HISS predicts that a regular O atom (as a self-trapping site) near the interface of amorphous HfO2 on amorphous InGaZn4O7 (z = 3.7 Å into a-HfO<sub>2</sub> (z = 0 at interface 1), bonding neighbors: 2 Hf) (remark: one site in one model; a metastable level in HSE06; the same calculation in HSE06 missed its lab check) has a transition level above valence band of amorphous InGaZn4O7 (+2/+1) of 1.64 eV and a transition level above valence band of amorphous InGaZn4O7 (+1/0) of 1.63 eV.